DFT results

[DFT-HSE06] 4H-silicon carbide, complex of Sc replacing Si and vanadium replacing Si, 4H polytype, charge -1, spin 1/2, on the quasi-cubic site of Si and the quasi-cubic site of Si, about C1 symmetry, nucleus: Si with 4 C at 1.82 to 1.89 Å, 3.14 Å from the atom with the most spin (remark: the isotropic part lacks core polarization): isotropic HFCC of ²⁹Si = -29.4 MHz, anisotropic ²⁹Si hyperfine constant b (A∥ = a + 2b) = -2.03 MHz